Formula; Space group; Case; Method; Remark; Result; experiment
indium cadmium titanium chloride (InCdTiCl₆); P312, trigonal; (112̄0) surface, 9.9 Å film; HSE06 hybrid DFT; -; calculated energy gap 2.7 eV; -
Zr₂TaSe₅Te; P1, triclinic; point defect V_Se⁰ (site 4 of 5), 36-atom cell, from the pure elements; rVV10; -; E_f 2.6 eV; -
chalcopyrite AgGaS2; I-42d; Te substituting for Ag, 10% Te; r2SCAN meta-GGA; -; "calculated largest gap near EF 0.714 eV; calculated energy gap between occupied and unoccupied states 0.714 eV"; undoped AgGaS2 (I-42d): band gap = 2.62 eV (298 K)
Pb₅S₂I₆; C2/m, monoclinic; 2D form, 2 layers; HSE12s; -; calculated energy gap 2.5 eV; bulk Pb5S2I6 (C2/m): optical gap = 2.0 eV (single crystal, 298 K, approximate value, reflectance)
Mg5Y3; Cmmm; Zn substituting for Mg (site 3 of 3), 1 in 20; r2SCAN meta-GGA; -; mean density of states in a window of roughly ±0.4 eV centred on EF 0.743 states/eV per atom; -
AlB2-type TaB2; P6/mmm; Ca substituting for Ta, 1 in 24; HISS; -; mean density of states in a window of roughly ±0.4 eV centred on EF 0.235 states/eV per atom; -
K3OBr; P4/mbm; neutral K vacancy (10-fold site), 30-atom cell; r2SCAN meta-GGA; -; "total spin magnetic moment of the cell 1 μB; largest local spin magnetic moment μ_spin 0.311 μB"; -
Sb₂Se₂Te; R3̄m, rhombohedral; point defect Ni_Sb, 1 in 26; r2SCAN meta-GGA; doubtful: it includes the strain energy of another functional's geometry; substitution energy 0.6 eV; -